Crystal; Case; Functional; Remark; Result
α-cristobalite SiO2(101) with 4.9 Q³ silanols/nm²; "surface O atom (bonded to Si, and to Hf of the adsorbate; 0.4 Å below the adsorbate-free surface's top heavy atom) beside the adsorbed product of the step O-Hf(OEt)3* + H2O → O-Hf(OH)(OEt)2* + EtOH (earlier: Hf(OEt)4 monomer binds at O-H and loses OEt as EtOH), surface concentration Γ = 0.61 nm⁻²"; r2SCAN on r2SCAN+rVV10 geometries; the product may have lower forms; "ground-state Bader charge of O -1.46 e; Bader atomic charge q(O) in the core-hole final state, hole charge counted -0.83 e"
monoclinic hafnia; Zr replacing Hf paired with H at an interstitial site, charge +1, atom: O with 1 H at 0.98 Å, 2 Hf at 2.18 to 2.19 Å and 1 Zr at 2.30 Å, 1.0 Å from the defect; r2SCAN; -; "ground-state Bader charge of O -1.34 e; change in O Bader charge relative to the perfect crystal -0.05 e"
baddeleyite (zirconium dioxide); N replacing O paired with H at an interstitial site, q = +2, 3-fold coordinated O site, host O–Zr bond lengths 2.05–2.16 Å; r2SCAN; -; "Bader partial charge q on one oxygen atom lying 1.7 Å from the defect center -0.91 e; Bader partial charge q on one oxygen atom lying 2.4 Å from the defect center -1.30 e; mean Bader charge on 2 Zr atoms at 2.4 Å from the defect centre 2.62 e; mean Bader charge on 2 O atoms at 2.7 Å from the defect centre -1.36 e; Bader partial charge q on one zirconium atom lying 2.8 Å from the defect center 2.66 e; mean Bader charge on 2 O atoms at 2.8 Å from the defect centre -1.37 e"
hydroxylated α-Al2O3(0001), with 15.3 bridging OH per nm²; "surface O atom (bonded to 2 Al, and to Al of the adsorbate; accepting an H bond from O; level with the adsorbate-free surface's top heavy atom) beside the adsorbed product of the step O-H* + AlMe2(OiPr) → O-AlMe(OiPr)* + CH4, coverage 0.73 per nm²"; r2SCAN on r2SCAN+rVV10 geometries; the product may have lower forms; "ground-state Bader charge of O -1.65 e; Bader atomic charge q(O) in the core-hole final state, hole charge counted -0.93 e"